- Ti2MoSeTe5 in Cm: HSE06 (remark: doubtful: it includes the strain energy of another functional's geometry) formation enthalpy -0.58 eV per atom